Calculated properties

## zinc-blende AlP (space group F-43m), Ni on Al's site
DFT-r2SCAN results
Q_Bader(Ni), q = 0: 0.49 e
Q_Bader(Ni), q = -1: 0.46 e

## a-In–Ga–Zn–O with cation ratio In:Ga:Zn = 2:2:1, O atom (bonded to 2 In and 1 Ga at 1.86 to 2.27 Å), defect-free, melt-quenched sample 6
r2SCAN with semicore states results
remark: such values missed their lab check; a learned potential made the glass
C_Q(¹⁷O): 5.06 MHz

## amorphous InGaZnO4 quenched at 3 K/ps, Ga atom (with a share of the trapped electrons; neighbours O at 1.88, 1.93 and 1.96 Å; nearest metal Zn at 2.66 Å; 1.68 Å from the defect) at an O vacancy (charge 0; the missing O was bonded to 1 Ga and 2 Zn; nearest metals Zn at 1.5 Å, Ga at 1.7 Å, Zn at 1.9 Å, Zn at 3.2 Å and Zn at 3.5 Å)
DFT-r2SCAN results
remark: a learned potential made the glass
change in s-orbital occupation in the atomic sphere relative to the same atom in the defect-free structure: 0.10

## a-In2O3, O atom (bonded to 4 In; 3.28 Å from the defect) at an O vacancy holding one H (charge -1; as H on metal; the missing O was bonded to 3 In; nearest metals In at 1.4 Å, In at 1.9 Å, In at 2.3 Å, In at 3.1 Å and In at 3.8 Å)
DFT-r2SCAN results
remark: such values missed their lab check; a learned potential made the glass; metals trap two of the electrons, and in HSE06 such forms are almost never as stable as charge +1
C_Q(¹⁷O): 3.87 MHz
η (EFG): 0.66

## a-In–Ga–Zn–O with cation ratio In:Ga:Zn = 1:3:2, O atom (bonded to 2 Ga and 2 Zn; 3.83 Å from the defect) at an O vacancy (charge +2; the missing O was bonded to 2 In, 1 Ga and 1 Zn; nearest metals In at 2.1 Å, Ga at 2.2 Å, Zn at 2.5 Å, Zn at 3.6 Å and In at 3.6 Å)
LAK on r2SCAN geometries results
remark: such values missed their lab check; a learned potential made the glass
C_Q(¹⁷O): -3.01 MHz

## single F-for-O substitution in an amorphous oxide with cation composition In:Ga:Zn = 3:1:2, O site initially coordinated by four In (2.10, 2.18, 2.21, 2.27 Å), Fermi level at the CBM, chemical potentials from ½F2 and ½O2
HISS results
remark: a learned potential made the glass; not checked against measurements; one site in one model
defect formation energy, q = +1: -0.89 eV

## Si(111) surface covered with adsorbed hydrogen, reaction H* + H* → H2(g) (recombinative desorption) at two neighbouring top atoms (Si-H and Si-H), in-plane supercell area 1.15 nm²
RPBE//r2SCAN+rVV10 results
remark: r2SCAN+rVV10 missed its lab check on barriers
activation energy: 2.26 eV
reverse reaction barrier relative to the adsorbed product state: 0.11 eV
overall activation energy, largest rise from any state to a later one, with desorption included: 2.26 eV

## hydroxylated m-ZrO2(-111) with 4.5 bridging OH/nm², reaction O-H* + HfCl4 → O-HfCl3* + HCl, 1.33 nm² supercell, gas pressure 10 Pa
transition-state theory on ωB97M-V//r2SCAN+rVV10 results
remark: r2SCAN+rVV10 missed its lab check on sticking probabilities; a higher saddle may lie on the way; an unconfirmed saddle; includes a rearrangement of the surface; the saddle covers only part of the step; the saddle may be that of another motion; with estimated vibrations
common logarithm of the net per-site reaction rate in s⁻¹ at 150 °C, competition from other reactions ignored: -2.9
common logarithm of the net per-site reaction rate in s⁻¹ at 250 °C, competition from other reactions ignored: 0.4
common logarithm of the net per-site reaction rate in s⁻¹ at 350 °C, competition from other reactions ignored: 2.6
common logarithm of the net per-site reaction rate in s⁻¹ at 450 °C, competition from other reactions ignored: 3.8